DFT results

compound  symmetry  theory  size of the Au NMR quadrupolar coupling CQ [MHz]  highest nuclear quadrupole resonance frequency of gold [MHz]
Au2Mg2Sb  P4/mbm  r2SCAN  144  72.6